HSE12s run on MgRh2Zn2, (100) film, about 14 Å thick (on the ordered crystal's own axes) finished: computed band gap = 0.00 eV